Formula, Case, Functional, Remark, Average Z*_Born(Ni) [e], Average Z*_Born(Hf) [e], Average Z*_Born(Zr) [e], Average Z*_Born(O) [e]
tetragonal (P42/nmc) Hf0.5Zr0.5O2 with Ni on 6.25% of the cation sites and compensating vacancies on 3.12% of the O sites, "stress-free, one quasi-random Hf15Zr15Ni2O62 cell", r2SCAN+rVV10, "the tetragonal cell is distorted, and is tetragonal only on average", 2.14, 5.22, 5.34, -2.62